We ran r²SCAN on F_i in Al3Ru2 (space group I4/mmm) (most favorable position, F surrounded by 3 Al and 1 Ru atoms) and found that its smallest ħω of the three localized F modes in a rigid host lattice is 15 meV, its energy quantum of the second-highest of the three localised fluorine vibrations with the host held fixed is 20 meV and its highest F vibrational frequency ħω in the rigid-lattice approximation is 72 meV.

We ran r²SCAN on the V_Si–F complex in TiSi2 (space group Fddd) (F with 2 Ti and 1 Si neighbors) and found that its smallest ħω of the three localized F modes in a rigid host lattice is 22 meV, its energy quantum of the second-highest of the three localised fluorine vibrations with the host held fixed is 30 meV and its highest F vibrational frequency ħω in the rigid-lattice approximation is 38 meV.

When F_i migration in Al2Pt (space group Fm-3m) (highest-energy TS for 3D migration, F neighbors: 3 Al) is calculated with r²SCAN, the energy ħω of the lower of the two F modes transverse to the diffusion path (frozen lattice) is 22 meV and the higher vibrational energy ħω of F perpendicular to the migration path (host atoms fixed) is 41 meV.

When the V_W–F complex in WN (space group Pm-3m) (F coordinated to 3 W, host N in off-lattice positions) is calculated with r²SCAN, the smallest ħω of the three localized F modes in a rigid host lattice is 31 meV, the energy quantum of the second-highest of the three localised fluorine vibrations with the host held fixed is 43 meV and the highest F vibrational frequency ħω in the rigid-lattice approximation is 48 meV.

We ran r²SCAN on F trapped at a vacancy of Si in CoSi (space group P213) (F next to 6 Co and 3 Si) and found that its smallest ħω of the three localized F modes in a rigid host lattice is 22 meV, its energy quantum of the second-highest of the three localised fluorine vibrations with the host held fixed is 22 meV and its highest F vibrational frequency ħω in the rigid-lattice approximation is 31 meV.

We ran r²SCAN on F trapped at a vacancy of Ta in Ta2N (space group P-31m) (F next to 3 Ta and 3 N) and found that its smallest ħω of the three localized F modes in a rigid host lattice is 36 meV, its energy quantum of the second-highest of the three localised fluorine vibrations with the host held fixed is 38 meV and its highest F vibrational frequency ħω in the rigid-lattice approximation is 58 meV.

When F trapped at a vacancy of Si in RuSi (space group Pm-3m) (F next to 8 Ru and 6 Si) is calculated with r²SCAN, the smallest ħω of the three localized F modes in a rigid host lattice is 25 meV, the energy quantum of the second-highest of the three localised fluorine vibrations with the host held fixed is 25 meV and the highest F vibrational frequency ħω in the rigid-lattice approximation is 25 meV.